Calculations on ordered Mg<sub>0.5</sub>Hg<sub>0.25</sub>Zn<sub>0.25</sub>Te (P-4m2) with GGA-PBEsol yield a Debye temperature (elastic) of 170.8 K.